Q: What does HSE06 on r2SCAN geometries give for an In atom (bonded to 5 O at 2.03 to 2.18 Å) in amorphous oxide of In and Ga in the atomic ratio 2:1 (quenched, defect-free, sample ID 5) (remark: such values missed their lab check, which had only other elements; a learned potential made the glass)?
A: The C_Q (e²qQ/h) of ¹¹⁵In is -178 MHz.

Task: estimate the transition-state theory on PBE0-D3(BJ) on r2SCAN+rVV10 geometries result for one NH3 molecule in Si52N56H16 supercell representing Si-rich amorphous SiN:H with 13 at% H (remark: not checked against measurements; the glass is a bond-switching model; may hold only below about 10^5 Pa; for the intact gas, which may also react with the glass; uncertain by an order of magnitude or more; a real film may be far more permeable; in some cells the gas only turns or shifts at the saddle, or a lower path may be missing, or the gas reacts beyond the saddle, or one of the path's saddles is unconfirmed, so the barrier may be too low).
Answer: common logarithm of the infinite-dilution permeability in mol m⁻¹ s⁻¹ Pa⁻¹ at T = 25 °C (median of 5 supercells) -67.1

Q: What does r2SCAN meta-GGA give for the recoil ejection of SiH from the surface of Si(100)-(2×1), with one H on each dimer atom (kick 50° from the outward normal at a random open azimuth to the group SiH as a whole, which has 3 Si-Si bonds to the surface and whose Si lies 1.39 Å below the highest atom, 1.18 nm² cell at 0 K)?
A: The mean length of its Si-Si bonds to the surface before the kick is 2.38 Å, the Si-H bond length within the group before the kick is 1.49 Å and the net Bader charge on the group before the kick is -0.01 e.

Task: estimate the LAK on r2SCAN geometries result for Zn2SnO4 (P4122) with W on 6.25% of the Sn sites (7.7×10²⁰ cm⁻³) (periodic array of neutral dopants, at the undoped r2SCAN lattice, no spin-orbit coupling) (remark: not checked against measurements; dopant states pin the Fermi level, so the carrier count is an estimate).
Answer: cell volume times rms matrix element of the dopant potential between conduction states separated by 0.63 Å⁻¹ and lying 1.11 eV from the band edge 41 eV Å³